DFT results

Within r2SCAN+rVV10, RuCpEt(CO)2 adsorbed on TiN(111), with a full layer of O in the places of the next N (adsorbed without dissociation, 1.08/nm²) (remark: an idealized termination) is found to have a minimum non-bonding separation of adsorbate O from surface Ti of 3.56 Å and a largest change in ruthenium-carbon bond length on adsorption of 0.012 Å.